Computed values

formula	space group	system	method	result
Ba4Nb14O23	Cmmm	He_{i}	r2SCAN	He–host binding energy for a single guest atom -1.25 eV; relaxation volume of one He interstitial 4.0 Å^3; change in total magnetization of the cell upon insertion of one He atom 0.00 μB
Cu8MoS12Sn3	P1	-	B3LYP	volumetric mass density 4.40 g cm⁻³; energy above the convex hull of competing phases 40 meV per atom
Ge2HN3	Cmc21	-	r2SCAN+rVV10	formation energy from the elements -0.2 eV per atom
Nb2O13Se4	Pc	-	HSE06	calculated band gap 3.8 eV